| formula | symmetry | system | method | work function φ [eV] |
|---|---|---|---|---|
| Th₂Ni₃ | Cmcm, no. 63 | (010) surface, NSP calculation | DFT (PBE) | 2.96 |